First-principles data

According to HSE06, the point defect Sb<sub>Si</sub> in tetragonal Zr<sub>2</sub>Si (space group I4/mcm) (1 in 8) has a N(E) within ~0.4 eV of E<sub>F</sub> of 0.359 states/eV per atom.
According to HISS, the point defect Ti<sub>Zr</sub> in orthorhombic Hf<sub>2</sub>ZrIrAu<sub>2</sub>Al<sub>3</sub> (space group Amm2) (1 in 4) has a N(E) within ~0.4 eV of E<sub>F</sub> of 0.368 states/eV per atom.